crystal	space group	theory	result
CoSc3	Cmcm, #63	DFT (LDA)	density ρ 4.32 g/cm^3; total DOS at the Fermi energy 1.25 per eV per atom
TlF2	C2/c, #15	r2SCAN+rVV10	net magnetization 0.00 Bohr magnetons per atom
MgZr2Cu3	P-3m1	DFT-PBE	net magnetization 0.00 Bohr magnetons per atom
cubic perovskite MnCaO3	-	r2SCAN+U	net magnetization 0.00 Bohr magnetons per atom